crystal & space group & theory & ⟨q$_{Bader}$⟩(Cu) [e] & ⟨q$_{Bader}$⟩(Ta) [e] & ⟨q$_{Bader}$⟩(S) [e] \\
\hline
orthorhombic Ta$_{3}$Cu$_{2}$S$_{6}$ & Cmc2$_{1}$ & DFT-r2SCAN & 0.55 & 1.68 & -1.02 \\